When BaO3Ti (P4mm) is measured, the formation enthalpy is -1647 kJ/mol (298 K). With r2SCAN+U, we obtain for BaO₃Ti (Cmc2₁) a heat of formation of -3.31 eV atom⁻¹.
Calculations on F₆NaPbRb (P312) with r2SCAN yield a heat of formation of -2.59 eV atom⁻¹.
With r2SCAN, we obtain for Tl4WO5 (P21) a heat of formation of -1.40 eV atom⁻¹.
With PBE, we obtain for BrF₂Na (I-4m2) a heat of formation of -1.66 eV atom⁻¹.
With PBE, we obtain for L21 AlCo₂Zr a heat of formation of -0.53 eV atom⁻¹.
Calculations on Ba₄I₅Sb (Immm) with r2SCAN+rVV10 yield a heat of formation of -1.84 eV atom⁻¹.
Calculations on O₃PtRa (P6₃mc) with vdW-DF3-opt2 yield a heat of formation of -1.66 eV atom⁻¹.
With HSE06, we obtain for K4MgCr2F11 (C2/c) a heat of formation of -3.08 eV atom⁻¹.
With r2SCAN+rVV10, we obtain for Br₆Cs₂GaNa (Fm-3m) a heat of formation of -1.58 eV atom⁻¹.
With PBE, we obtain for DyInPd (P-62m) a heat of formation of -0.82 eV atom⁻¹.
With r2SCAN+rVV10, we obtain for CdCsP (P6₃/mmc) a heat of formation of -0.46 eV atom⁻¹.
Calculations on Li5C3S2 (P-3m1) with PBE yield a heat of formation of -0.73 eV atom⁻¹.
With r2SCAN, we obtain for CsSn (C2/c) a heat of formation of -0.41 eV atom⁻¹.
With PBE, we obtain for Ag₂O₂Sr (I4₁/amd) a heat of formation of -1.14 eV atom⁻¹.
Calculations on NbRuAs (F-43m) with r2SCAN yield a heat of formation of -0.60 eV atom⁻¹.
With PBE, we obtain for K₂P₂Pd (Cmcm) a heat of formation of -0.55 eV atom⁻¹.
Calculations on TaMoC (P3m1) (no spin) with r2SCAN yield a heat of formation of -0.41 eV atom⁻¹.
With r2SCAN, we obtain for Ba2LaBiO6 (R-3) a heat of formation of -2.60 eV atom⁻¹.
With r2SCAN, we obtain for Ba₂H₄Pt (I4/mmm) a heat of formation of -0.70 eV atom⁻¹.
With r2SCAN, we obtain for Au₂O₈Sr₅ (I4/mmm) a heat of formation of -2.07 eV atom⁻¹.
Calculations on B₄Re₂ScW₃ (Pmmm) with r2SCAN yield a heat of formation of -0.42 eV atom⁻¹.
Calculations on B₆BePr₂Si (Amm2) with PBE yield a heat of formation of -0.51 eV atom⁻¹.
In the lab, AgP2 (P21/c) shows a formation enthalpy of -11 kcal/mol, or -0.159 eV/atom (298 K). With r2SCAN, we obtain for AgP₂ (P2₁/c) a heat of formation of -0.05 eV atom⁻¹.
Calculations on BaThO3 (R-3c) with r2SCAN yield a heat of formation of -3.62 eV atom⁻¹.
Calculations on CaNi₄Sn₂ (I4/mcm) with r2SCAN+rVV10 yield a heat of formation of -0.33 eV atom⁻¹.
With r2SCAN, we obtain for LiMnTe₂ (P3₁21) a heat of formation of -0.68 eV atom⁻¹.
Calculations on CuGaS₂ (P-42c) with r2SCAN yield a heat of formation of -0.71 eV atom⁻¹.
With PBE, we obtain for BiCaNa (P6₃/mmc) a heat of formation of -0.68 eV atom⁻¹.
With r2SCAN+U, we obtain for Li5Co4O9 (P-3m1) a heat of formation of -1.65 eV atom⁻¹.
With PBE, we obtain for CaCuN (P4₂/mmc) a heat of formation of -0.53 eV atom⁻¹.
With r2SCAN, we obtain for CaCoHP (P4/nmm) a heat of formation of -0.83 eV atom⁻¹.
With r2SCAN+D4, we obtain for NO3Cl (P212121) a heat of formation of -0.12 eV atom⁻¹.